Calculated properties

r2SCAN run on Mn3Ir [#194], (10-10) face finished: work function = 4.27 eV
PBEsol run on CoNi7Si8 [#2], (02-1) face, no spin finished: work function = 5.00 eV
r²SCAN+rVV10 run on BaTaSe3 [#194], (10-10) face finished: work function = 3.23 eV
r2SCAN run on Ti6O2N [#162], (11-21) face finished: work function = 4.02 eV